Computed values

monoclinic BiSbTe<sub>3</sub> (space group P2/m, monoclinic), Si<sub>i</sub> center, ordered alloy by r2SCAN+rVV10 -> shortest Si–Te bond length, q = +4 2.49 Å, shortest Si–Te bond length, q = +2 2.86 Å